Within PBE0-D3(BJ), gaseous GaBr3(thf) (thf: tetrahydrofuran) is found to have a dipole moment of 6.56 D, a HOMO energy of -7.89 eV, a computed HOMO-LUMO gap of 6.70 eV, a zero-point energy of 321.1 kJ/mol, a standard entropy at 298 K of 488 J/(mol K) and a harmonic wavenumber of the strongest infrared band of 884 cm-1.
Within scalar-relativistic ωB97M-V, an isolated pair of neutral Si and Y atoms (lowest electronic state found, relative to the separate atoms) (remark: not checked against measurements) is found to have an interaction energy (1.8 Å apart) of 2.503 eV, an interaction energy (2 Å apart) of -0.196 eV and an interaction energy (2.2 Å apart) of -1.255 eV.
the decomposition of SiH3CH3* to SiH2CH3* + H* over silicon-terminated tetragonal MoSi2(112) with preadsorbed fluorine (14.5 atoms/nm²) (1.24 nm² cell) was studied in r2SCAN+rVV10//rev-vdW-DF2 (remark: the same calculation in rev-vdW-DF2 missed its lab check on clean surfaces' barriers; the surface itself rearranges; the layer has a lower arrangement that the search missed; the layer rearranges into a higher form than its reference, and a lower one may exist; may include a further rebuilding of the surface), where its activation barrier from the adsorbed reactant equals 0.78 eV and its reverse activation barrier from the separately adsorbed products equals 0.88 eV.
Within r2SCAN+rVV10, the reaction Si-F + NH3 → Si-NH2 + HF of one molecule with one Si-F bond in fluorosilicate glass (SiOF) with 7 atomic percent fluorine (model composition Si36F8O68) (at one 1.58 Å bond picked for a low transition state, with the attacked Si bonded to F at 1.58, O at 1.60, O at 1.61 and O at 1.62 Å, and the leaving F to Si at 1.58 Å, the 2nd of 2 such, at the transition state) (remark: the glass is a bond-switching model; other bonds change too; the highest of 2 saddles) is found to have a distance from the attacked Si to the leaving F of 2.85 Å, a distance from the attacked Si to the molecule's N of 1.77 Å, a distance from the molecule's N to the transferred H of 1.24 Å and a distance from the leaving F to the transferred H of 1.19 Å.
Within harmonic transition-state theory on RPBE//rev-vdW-DF2, MoONCl* dissociation to MoOCl* and N* on β-Mo2N(001) (Mo/N termination) is found to have a log10 of the forward rate constant in s⁻¹ (200 °C) of -0.6, a log10 of the forward rate constant in s⁻¹ (300 °C) of 1.8, a log10 of the forward rate constant in s⁻¹ (400 °C) of 3.4 and a log10 of the backward rate constant in s⁻¹ (300 °C, per site at unit coverages) of 1.9.
Within PBE0-D3(BJ)//ωB97X-D3(BJ), the gas-phase dissociative ionization e⁻ + HfF3(NMe2) → HfF3⁺ + NMe2 + 2 e⁻ (remark: not checked against measurements) is found to have a thermochemical threshold energy at 0 K of 12.03 eV.
Within LDA, antipolar o-ZrO2 (Pbca) containing 6.25% Al and 6.25% Sc on a cation basis plus compensating V_O on 3.12% of the O sublattice (stress-free, one quasi-random Zr28Al2Sc2O62 cell) (remark: not checked against measurements) is found to have a computed band gap (counting any defect levels) of 3.59 eV.
Within LAK on r2SCAN geometries, an O atom (bonded to 2 In and 1 Ga; to 3 In and 1 Ga without the defect; 3.12 Å from the defect) at an O vacancy (charge 0; the missing O was bonded to 3 In and 1 Ga; nearest metals In at 1.4 Å, Ga at 2.1 Å, In at 2.3 Å, In at 2.6 Å and Zn at 3.3 Å) in amorphous In-Ga-Zn oxide (In:Ga:Zn = 3:2:1) (remark: such values missed their lab check; a learned potential made the glass; it may ionize in a larger cell) is found to have a quadrupole coupling C_Q of ¹⁷O of 2.97 MHz.
The ligand transfer F* + AlCl(CH3)2 → Cl* + AlF(CH3)2, which hands Cl to a top Zr atom (originally bonded to 5 F and 3 O) on fluorinated m-ZrO2(-111) with 18.0 F/nm² (1.33 nm² cell) was studied in HSE06-D3(BJ)//r2SCAN+rVV10 (remark: r2SCAN+rVV10 missed its lab check on barriers; a higher saddle may lie on the way; other bonds change too; the barrier may be largely the molecule's release from another site; the product has a lower form; the starting site has a lower form; the surface is metastable, as it has a lower form), where its overall barrier (largest rise from any state to a later one, desorption included) equals 2.50 eV.
Within r2SCAN+rVV10, one hydrogen atom on defect-free free-standing hexagonal bilayer SiO2 (remark: barely checked against measurements) is found to have a binding energy (at its deepest site, against the free atom, positive if bound) of 0.20 eV and an energy relative to ½ H2 (at its deepest site) of 2.13 eV.
Within r2SCAN, heavily N-doped 4H-SiC (P6_3mc) with 2.78% substitution on the Si sublattice (1.3×10²¹ cm⁻³) (periodic array of neutral dopants, site beside 4 C (quasi-cubic), at the undoped r2SCAN lattice, site symmetry m) (remark: not checked against measurements; another form is close in energy, and other methods may prefer it) is found to have a mean linear lattice strain if the cell were freed of -0.241 %, a lattice strain along c if the cell were freed of -0.450 %, a lattice strain perpendicular to c if the cell were freed of -0.136 %, a linear lattice strain per dopant density of -1.79 Å³ and a computed change in the band gap from the dopants' lattice strain alone of 0.016 eV.
Within r2SCAN+rVV10, the reaction O-H* + WF6 → O-WF5* + HF (first ligand exchange) on m-HfO2(-111) surface with mixed hydroxylation, 2.3 bridging and 2.3 terminal OH per nm² (1.31 nm² cell) (remark: other bonds change too; the saddle covers only part of the step) is found to have a zero-point correction to the activation barrier (from the adsorbed state) of -0.09 eV and a zero-point correction to the transition-state energy (relative to the separated reactants) of 0.01 eV.
Within r2SCAN molecular dynamics, one impact of a neutral 5 eV F atom on bare Cu(111) surface (incident along the normal, aimed at a point 0.1 Å from the highest Cu atom, on a line that passes 0.10 Å from Cu at the top and 1.36 Å from Cu 2.1 Å below the top, slab at 0 K, depths below the host's highest atom, negative above it) (remark: the total energy wasn't well conserved; one trajectory, not a mean) is found to have a gain in potential energy (at 54.6 fs) of 1.21 eV, a gain in potential energy (at 70.7 fs) of 1.24 eV and a gain in potential energy (at 113.4 fs) of 2.78 eV.
An O atom (bonded to 2 In and 1 Ga; 3.52 Å from the defect) at an O vacancy (charge +2; the missing O was bonded to 1 In, 1 Ga and 2 Zn; nearest metals Ga at 1.9 Å, In at 2.4 Å, Zn at 2.4 Å, Zn at 2.9 Å and Zn at 3.0 Å) in amorphous 3:1:2 indium-gallium-zinc oxide was studied in LAK on r2SCAN geometries (remark: such values missed their lab check; a learned potential made the glass; includes a lasting rearrangement of the glass), where its quadrupole coupling C_Q of ¹⁷O equals 4.91 MHz.
CCHCHCHCHC_ads → CCHCHCCHC_ads + H_ads on silicon-terminated TiSi2(111) with the C54 structure was studied in rev-vdW-DF2 (remark: this method missed its lab check; the surface itself rearranges; the barrier may be far too high, as the path may not begin at the reactant's lowest pose), where its activation barrier from the adsorbed reactant equals 1.20 eV.
The mean line of the regular Si atoms inside the amorphous SiO2 in a stack of SiO2 on (001) silicon (model 2) was studied in r2SCAN ΔSCF on HSE06 geometries (remark: one small model of the interface; includes this model's interface dipole), where its core-level Si 2p binding energy (from the valence band maximum of Si, calibrated to one measured line) equals 103.48 eV.
carbon atom replacing sulfur in a free-standing 2H-WS2 monolayer was studied in r2SCAN+rVV10 (remark: not checked against measurements), where its formation energy when neutral (from graphite and α-S) equals 3.81 eV.
Al(N(CH3)2)3 adspecies on the (110) surface of Al/Rh-terminated RhAl was studied in rev-vdW-DF2, where its shortest bond from adsorbate Al to surface Rh equals 2.45 Å, its shortest bond from adsorbate Al to surface Al equals 2.95 Å, its shortest bond from adsorbate N to surface Al equals 2.05 Å, its longest Al-N bond length within the adsorbate equals 2.01 Å and its longest C-N bond length within the adsorbate equals 1.49 Å.
Within LAK on r2SCAN geometries, an In atom (bonded to 5 O at 2.01 to 2.26 Å) in In2O3 (amorphous) (defect-free, quenched sample 3) (remark: such values missed their lab check, which had only other elements; a learned potential made the glass) is found to have a quadrupole coupling C_Q of ¹¹⁵In of -242 MHz.
Pd3Be [#63] (r2SCAN structure, axes a < c < b) was studied in LAK, where its product ρλ of resistivity and mean free path (constant mean free path, along a) equals 9.78 ×10⁻¹⁶ Ω m², its product ρλ of resistivity and mean free path (constant mean free path, along b) equals 12.3 ×10⁻¹⁶ Ω m², its product ρλ of resistivity and mean free path (constant mean free path, along c) equals 14.7 ×10⁻¹⁶ Ω m² and its product ρλ of resistivity and mean free path (constant mean free path, from the conductivity's mean over directions) equals 11.9 ×10⁻¹⁶ Ω m².
An O atom (bonded to 2 Ga and 1 Zn at 1.86 to 1.98 Å) (the higher in coupling of 2 such) in amorphous In-Ga-Zn oxide (In:Ga:Zn = 1:3:2) (defect-free, quenched sample 4) was studied in r2SCAN (remark: such values missed their lab check; a learned potential made the glass), where its quadrupole coupling C_Q of ¹⁷O equals 6.31 MHz and its field-gradient asymmetry η equals 0.60.
Within LAK on r2SCAN geometries, an In atom (bonded to 6 O; 3.98 Å from the defect) at interstitial H (charge +1; as a hydroxyl; nearest metals Ga at 2.3 Å, In at 2.5 Å, Ga at 2.7 Å, Ga at 2.8 Å and In at 3.1 Å) in amorphous indium-gallium oxide (1:2 In:Ga) (remark: such values missed their lab check, which had only other elements; a learned potential made the glass) is found to have a quadrupole coupling C_Q of ¹¹⁵In of -357 MHz.
Within r2SCAN, an O atom (bonded to 1 In, 1 Ga and 2 Zn at 1.94 to 2.27 Å) in InGaZnO4 in a low-density amorphous state at 5.53 g/cm³ (defect-free, quenched sample 4) (remark: such values missed their lab check; a learned potential made the glass) is found to have a quadrupole coupling C_Q of ¹⁷O of -3.95 MHz and a field-gradient asymmetry η of 0.41.
the gas-phase dissociation TiCpH → TiCp + H was studied in B2GP-PLYP-D3(BJ)//ωB97X-D3(BJ) (remark: not checked against measurements; a ground state's spin is unsure), where its bond dissociation energy at 0 K equals 3.10 eV.